First-principles data

Compound, Symmetry, System, Functional, Work function Φ [eV]
CuO2Br, -, "slab cut parallel to the (11-20) plane, approximately 9 Å thick, indexed in the unit cell of the ordered structure", BLYP, 5.6
TaNb3As2P2, No. 8, "(010)-oriented surface, film 8.4 angstroms in thickness", HSE06, 4.6
Ca2Zn3In, No. 8, "(010)-oriented surface, film 6.8 angstroms in thickness", r²SCAN, 3.7
Co2NiTe6, P-31m, "sheet, 1 layer", vdW-DF, 4.9